We ran r2SCAN+rVV10 on C2H2N10Rb2 in P21/c and found that its electron effective mass m* along a direction tilted 15° from the reciprocal axis a* is 6.2 m0, its electron mass parallel to the b-axis is 12 m0 and its electron effective mass along a direction 15° from [001] is 12 m0.